First-principles data

formula	case	theory	remark	log10 of the uptake rate on oxidised TiN over that on SiO2 at 250 °C
TiN(111) bearing a full monolayer of O on the next N sites, one third of them capped with H, vs. amorphous SiO2 at 4.1 OH/nm²	initial uptake of MoCl5 after the inhibitor (dimethylamino)trimethylsilane (100 Pa; a layer with a one-molecule gap in each cell wherever it stays), precursor at 10 Pa	transition-state theory on optB88-vdW//r2SCAN+rVV10 (no better than guessing on published processes)	r2SCAN+rVV10 missed its lab check on sticking probabilities; first steps on ideal surfaces, not a film's selectivity; one patch of a glass that a learned potential made; the slab has a lower form; this approach missed its lab check on selectivity; uptake on oxidised TiN is rough	5.6